r²SCAN gives Ga2GeO5 [#14] (without spin polarization) a calculated electronic band gap of 3.42 eV. r²SCAN+rVV10 gives Al4As2Se3 [Cmc21] a calculated electronic band gap of 2.62 eV. HSE gives Co2Li3N6YZr2 [#8] a calculated electronic band gap of 1.72 eV. r²SCAN+rVV10 predicts that Ag3ScTe5Zr [#12] (remark: without spin-orbit coupling) has a calculated electronic band gap of 0.24 eV. r²SCAN predicts that Cr5B4 [P6/mmm] has a calculated electronic band gap of 0.00 eV. r²SCAN predicts that PtSn3Ta2 [#10] has a calculated electronic band gap of 0.00 eV. r²SCAN+U predicts that Co3F12Ni [#15] has a calculated electronic band gap of 1.23 eV. r²SCAN predicts that Mg3TiO5 [C2/m] has a calculated electronic band gap of 3.67 eV. r²SCANh gives O4Y2 [#12] a calculated electronic band gap of 4.06 eV. HSE gives MgSc2ZrO6 [Ibca] a calculated electronic band gap of 5.28 eV. r²SCAN predicts that Cs2H6Si [#225] has a calculated electronic band gap of 2.83 eV. r²SCAN+rVV10 gives MoSe5Sn [#1] a calculated electronic band gap of 0.10 eV. HSEsol gives NiSbAs [Cc] a calculated electronic band gap of 0.78 eV. r²SCAN predicts that Dy2GeO6Pd [#115] (remark: 4f levels left out) has a calculated electronic band gap of 1.84 eV. r²SCANh predicts that B12H9Mg [#164] has a calculated electronic band gap of 5.34 eV. HSE predicts that CuGaS3Zn [#21] has a calculated electronic band gap of 2.17 eV. HSE gives AlLiO8Se2 [#5] a calculated electronic band gap of 6.09 eV. HSE predicts that Ba4IrO7 [#5] has a calculated electronic band gap of 2.01 eV. HSE predicts that SrLaYHfO6 [P21] has a calculated electronic band gap of 6.29 eV. r²SCAN predicts that Ba2CoCuN2 [#11] has a calculated electronic band gap of 0.19 eV. r²SCAN predicts that Fe4Ge4Nb4Ta [#87] has a calculated electronic band gap of 0.00 eV. HSE gives Be6ZnC2N2 [R-3m] a calculated electronic band gap of 2.62 eV. r²SCAN gives MnO4Sn [#109] a calculated electronic band gap of 1.43 eV. r²SCAN gives B7H36P7Si6 [#146] a calculated electronic band gap of 4.75 eV. r²SCAN gives LaSmSiO5 [P21/c] (remark: 4f levels left out) a calculated electronic band gap of 5.09 eV. DD-RSH-CAM with spin-orbit coupling predicts that LiLuO2 [#141] has a calculated electronic band gap of 7.47 eV. HSE gives Hg5Pd3Te [#46] a calculated electronic band gap of 0.00 eV. r²SCAN gives CaMn4N4Ni [#11] a calculated electronic band gap of 0.00 eV. r²SCANh predicts that NbO8Ta2 [#12] has a calculated electronic band gap of 3.55 eV. r²SCAN+rVV10 predicts that Au2O4Sn [#38] has a calculated electronic band gap of 0.20 eV. DD-r²SCANH with spin-orbit coupling predicts that GeLiTe2 [#2] has a calculated electronic band gap of 1.08 eV. HSE predicts that CaH18Ru3Sr5 [#44] has a calculated electronic band gap of 3.69 eV.